First-principles data

L10 NiFe (space group P4/mmm), (110) facet, 3.5 Å thick film
functional: GGA-PBEsol
mean nearest-neighbour distance: 2.394 Å
slab thickness between the outermost nuclei: 1.698 Å
minimum distance between any two atoms: 2.370 Å

tetragonal Hg5Se4Te (space group I-4m2), (100) facet, 8.8 Å thick film
functional: r²SCAN
mean nearest-neighbour distance: 2.627 Å
slab thickness between the outermost nuclei: 7.397 Å
minimum distance between any two atoms: 2.593 Å

rock-salt CdS (space group Fm-3m), (110) surface, 9.5 Å film
functional: GGA-PBEsol
mean nearest-neighbour distance: 2.622 Å
slab thickness between the outermost nuclei: 7.646 Å
minimum distance between any two atoms: 2.582 Å

Ga6TeS2Se3, atomically thin sheet
functional: r²SCAN
mean nearest-neighbour distance: 2.425 Å
out-of-plane distance between the outermost atoms: 4.984 Å
unit-cell parameter a: 6.511 Å
average distance between Te and its 3 nearest neighbours: 2.652 Å
average distance between S and its 3 nearest neighbours: 2.349 Å

rhombohedral NiTe (space group R-3m), atomically thin sheet, 2 ML
functional: PBE+D3(BJ)
mean nearest-neighbour distance: 2.482 Å
out-of-plane distance between the outermost atoms: 10.20 Å
mean interlayer d-spacing: 6.489 Å

monoclinic Sn3Ge5S3Se5 (space group Pm), atomically thin sheet, 1-layer-thick film
functional: rev-vdW-DF2
mean nearest-neighbour distance: 2.559 Å
out-of-plane distance between the outermost atoms: 8.405 Å
unit-cell parameter a: 3.953 Å
lattice parameter b: 8.713 Å

Si3N4, (0001)-oriented film, around 7 angstroms thick, outermost nitrogen swapped out for phosphorus
functional: DFT-LDA
mean nearest-neighbour distance: 1.705 Å
out-of-plane distance between the outermost atoms: 8.073 Å
distance from a substituent to the closest unsubstituted atom of the slab: 2.249 Å

orthorhombic MnSTe (space group Pca2_1), (100) facet, 5.9 Å thick film
functional: GGA-PBEsol
mean nearest-neighbour distance: 2.356 Å
slab thickness between the outermost nuclei: 5.072 Å
minimum distance between any two atoms: 2.241 Å

hexagonal TaN (space group P-62m), (10-10) facet, 7.5 Å thick film
functional: GGA-PBE
mean nearest-neighbour distance: 2.092 Å
slab thickness between the outermost nuclei: 5.629 Å
minimum distance between any two atoms: 2.055 Å

Sr2AuC, (001) film, about 10 Å thick, with Hg for the outermost Au
functional: GGA-PBEsol
mean nearest-neighbour distance: 2.696 Å
out-of-plane distance between the outermost atoms: 7.846 Å
distance from a substituent to the closest unsubstituted atom of the slab: 2.924 Å

tetragonal Mg3ZnO4 (space group P4/mmm), (110) facet, 10.7 Å thick film
functional: GGA-PBE
mean nearest-neighbour distance: 2.117 Å
slab thickness between the outermost nuclei: 8.733 Å
minimum distance between any two atoms: 2.093 Å

tetragonal Ge3C (space group P-4m2), (100) facet, 16.3 Å thick film
functional: GGA-PBEsol
mean nearest-neighbour distance: 2.148 Å
slab thickness between the outermost nuclei: 16.05 Å
minimum distance between any two atoms: 1.930 Å

Th2Al (space group I4/mcm), (101) surface, 9.0 Å film
functional: r²SCAN
mean nearest-neighbour distance: 3.061 Å
slab thickness between the outermost nuclei: 7.357 Å
minimum distance between any two atoms: 2.838 Å

hexagonal Be (space group P6_3/mmc), (11-20) facet, 3.4 Å thick film
functional: GGA-PBE
mean nearest-neighbour distance: 2.133 Å
slab thickness between the outermost nuclei: 2.114 Å
minimum distance between any two atoms: 2.114 Å

cubic CoAl3 (space group Pm-3m), (111) facet, 8.7 Å thick film
functional: GGA-PBEsol
mean nearest-neighbour distance: 2.560 Å
slab thickness between the outermost nuclei: 6.746 Å
minimum distance between any two atoms: 2.501 Å

Rh (space group Fm-3m), (001) surface, 23.0 Å film
functional: GGA-PBE
mean nearest-neighbour distance: 2.688 Å
slab thickness between the outermost nuclei: 20.92 Å
minimum distance between any two atoms: 2.651 Å

InGaO3 II, (10-10) facet, 5.8 Å thick film
functional: GGA-PBEsol
mean nearest-neighbour distance: 1.957 Å
slab thickness between the outermost nuclei: 4.778 Å
minimum distance between any two atoms: 1.819 Å

FeB-type YPt (space group Pnma), (001) facet, 11.0 Å thick film
functional: GGA-PBEsol
mean nearest-neighbour distance: 2.803 Å
slab thickness between the outermost nuclei: 9.723 Å
minimum distance between any two atoms: 2.739 Å

CuPt-ordered InGaAs2 (space group R3m), (11-20) surface, 8.3 Å film
functional: GGA-PBEsol
mean nearest-neighbour distance: 2.486 Å
slab thickness between the outermost nuclei: 7.067 Å
minimum distance between any two atoms: 2.432 Å

β-Ge3N4 (space group P63/m), (0001) surface, 7.7 Å film
functional: r²SCAN
mean nearest-neighbour distance: 1.794 Å
slab thickness between the outermost nuclei: 6.818 Å
minimum distance between any two atoms: 1.721 Å

MnRh, (110) film, about 8 Å thick, with Fe for the outermost Mn
functional: GGA-PBEsol
mean nearest-neighbour distance: 2.532 Å
out-of-plane distance between the outermost atoms: 6.360 Å
distance from a substituent to the closest unsubstituted atom of the slab: 2.587 Å

monoclinic Hf4ZrSe10 (space group C2/m), atomically thin sheet, 1-layer-thick film
functional: r2SCAN+D3(BJ)
mean nearest-neighbour distance: 2.665 Å
out-of-plane distance between the outermost atoms: 3.124 Å
unit-cell parameter a: 3.770 Å
lattice parameter b: 32.53 Å

Mn2CoO3 (space group Immm), (001) surface, 8.9 Å film
functional: GGA-PBEsol
mean nearest-neighbour distance: 2.067 Å
slab thickness between the outermost nuclei: 7.336 Å
minimum distance between any two atoms: 2.010 Å

hexagonal Cu2Bi2Al2S3Cl8 (space group P6_3/m), atomically thin sheet, 2 ML
functional: PBE+D3(BJ)
mean nearest-neighbour distance: 2.237 Å
out-of-plane distance between the outermost atoms: 23.92 Å
mean interlayer d-spacing: 11.63 Å

rhombohedral AgHf2N3 (space group R-3m), (11-20) facet, 4.9 Å thick film
functional: GGA-PBEsol
mean nearest-neighbour distance: 2.060 Å
slab thickness between the outermost nuclei: 3.286 Å
minimum distance between any two atoms: 2.007 Å

L12 TaCo3 (space group Pm-3m), (111) facet, 10.5 Å thick film
functional: GGA-PBE
mean nearest-neighbour distance: 2.523 Å
slab thickness between the outermost nuclei: 8.286 Å
minimum distance between any two atoms: 2.510 Å

BaSrZrTiO6 (space group I-4), (100) surface, 11.4 Å film
functional: GGA-PBEsol
mean nearest-neighbour distance: 2.058 Å
slab thickness between the outermost nuclei: 10.61 Å
minimum distance between any two atoms: 1.759 Å

rhombohedral GaS (space group R-3m), atomically thin sheet, 4 ML
functional: PBE+D3(BJ)
mean nearest-neighbour distance: 2.344 Å
out-of-plane distance between the outermost atoms: 27.65 Å
mean interlayer d-spacing: 7.676 Å

LaY (space group R3m), (11-20) surface, 7.4 Å film
functional: GGA-PBE
mean nearest-neighbour distance: 3.501 Å
slab thickness between the outermost nuclei: 5.678 Å
minimum distance between any two atoms: 3.414 Å

monoclinic MoWS4 (space group C2/m), atomically thin sheet, 1-layer-thick film
functional: PBE+D3(BJ)
mean nearest-neighbour distance: 2.405 Å
out-of-plane distance between the outermost atoms: 3.143 Å
unit-cell parameter a: 3.156 Å
lattice parameter b: 5.468 Å

tetragonal BiCuSeO (space group P4/nmm), (100) facet, 7.8 Å thick film
functional: r²SCAN
mean nearest-neighbour distance: 2.266 Å
slab thickness between the outermost nuclei: 6.014 Å
minimum distance between any two atoms: 2.118 Å

HfGa2-type TiAl2, (001) facet, 6.0 Å thick film
functional: GGA-PBEsol
mean nearest-neighbour distance: 2.722 Å
slab thickness between the outermost nuclei: 4.185 Å
minimum distance between any two atoms: 2.685 Å